Calculated properties

HfO2 (Pca21), Sr on Hf's site next to Ta on Hf's site, charge 0, spin 1/2, about C1 symmetry, nucleus: Hf with 7 O at 2.02 to 2.25 Å, 2.08 Å from the atom with the most spin
functional: r2SCAN on HSE06 geometries
remark: this charge is never the stable one; the electron may be partly the host's own
net spin within the atom's Voronoi cell: -0.012 electrons

4H-SiC (P63mc), Be on Si's site, 4H polytype, charge -1, spin 1/2, on the hexagonal site of Si, about Cs symmetry, nucleus: Si with 4 C at 1.86 to 1.90 Å, 1.86 Å from the atom with the most spin
functional: DD-PBE0 on HSE06 geometries
net spin within the atom's Voronoi cell: 0.005 electrons